Calculated properties

fluorite terbium(IV) oxide by PBE -> theoretical density 8.341 g/cm³, mean distance to the closest neighbouring atom 2.311 Å, lattice parameter a 5.337 Å, ⟨d⟩ from the Tb site to its 8 NNs 2.311 Å; vs experiment: a = 5.22 Å (fluorite type)
trigonal NbZr2Mo3N6 (P3m1, no. 156) by rVV10 -> mean density of states in a window of roughly ±0.4 eV centred on EF 0.584 states/eV per atom, near-EF spin polarization 1.05 %
tetragonal diindium selenide (I4/mmm, no. 139), cell parameters taken from Ag2Se by SevenNet-l3i5 (machine-learned potential) (remark: without LO-TO splitting) -> maximum zone-center phonon frequency (no LO-TO splitting) 172 1/cm
Pt4SiGe3 (Pm), -3.6% biaxial strain in the (001) plane, other dimensions held by PBE -> mean density of states in a window of roughly ±0.2 eV centred on EF 0.445 states/eV per atom, E(ε) − E(0) 49.12 meV/atom, ⟨σ∥⟩ (tension positive) -12.83 GPa
monoclinic ZrWSi4 (C2/m, no. 12), cell parameters taken from NbWSi4 by WC -> mean density of states in a window of roughly ±0.2 eV centred on EF 0.320 states/eV per atom
tetragonal Hg2GeSe4 (I-4, no. 82), ε_biax = +1.5% in the (100) plane by LDA -> E(ε) − E(0) 1.548 meV/atom, ⟨σ∥⟩ (tension positive) 0.640 GPa
trigonal ordered Si0.5Ge0.375Sn0.125 (P3m1, no. 156) by r2SCAN (remark: doubtful: the gap is so narrow that the bands may be crossed or inverted) -> calculated minimum direct band gap 0.195 eV
cubic Laves phase MgZn2, R32 starting configuration by RPBE -> calculated band-gap energy 0.0 eV; vs experiment: MgZn2 (phase not stated): band gap = 0 eV (metallic, no gap)
orthorhombic disodium metasilicate (Cmc21, no. 36) by LDA (remark: doubtful: it includes the strain energy of another functional's geometry) -> formation energy from the elements -2.6 eV atom⁻¹; vs experiment: formation enthalpy = -2.6859 eV/atom (298 K)
zinc-blende SiGe (F-43m), +1.2% biaxial strain in the (110) plane by PBEsol -> calculated band-gap energy 0.4 eV; vs experiment: Si0.5Ge0.5 (alloy, amorphous): optical gap = 1.43 eV (film, hydrogenated a-Si,Ge:H, about 50 at.% Ge, magnetron sputtered, Tauc plot)
trigonal W3VS7Se (P3m1, no. 156) by PBEsol -> calculated band-gap energy 0.0 eV
WMoS4 (P-6m2), +3% biaxial strain in the (0001) plane by PBE+D3(BJ) -> directional harmonic mean hole mass ⟨1/mh*⟩⁻¹ 0.580 mₑ, E(ε) − E(0) 26.35 meV/atom, ⟨σ∥⟩ (tension positive) 7.901 GPa